First-principles data

## V_Si near the interface of HfO2/SiO2 on Si0.75Ge0.25(001) strained to Si, interface 1 (SiO2 on the upper (001) face of Si0.75Ge0.25), 1.7 Å into Si0.75Ge0.25, bonded to 1 Ge + 3 Si
r2SCAN results
remark: one site in one model; shallow levels aren't counted; a nearby site is lower; a lower state of another sort isn't counted; includes a wider rearrangement of the stack
stable charge state q at EF = EV (Si0.75Ge0.25): 0.00 e
thermodynamically stable charge state at EF = E_CBM in Si0.75Ge0.25: -1 e

## V_O+Cl near the SiO2/Si0.75Ge0.25(001) interface, with the Si0.75Ge0.25 strained to Si, in the Si0.75Ge0.25, 0.3 Å away from interface 1
r2SCAN results
remark: one site in one model; shallow levels aren't counted
stable charge state q at EF = EV (Si0.75Ge0.25): 1 e
thermodynamically stable charge state at EF = E_CBM in Si0.75Ge0.25: -1 e